Simulation summary

compound & space group & case & functional & remark & result \\
\hline
BeHgS2 & R3m & - & PBEsol & doubtful & mean high-frequency relative permittivity 7.806; n_avg (long-wavelength limit, mean over directions) 2.794 \\
Ag4Al & Immm, #71 & at 15 GPa & HSE06 & - & DOS near EF (about ±0.2 eV) 0.196 states/eV per atom \\